DFT results

1. Fe2Pt [Fd-3m, No. 227]: r2SCAN meta-GGA Fermi-level density of states 0.47 per eV per atom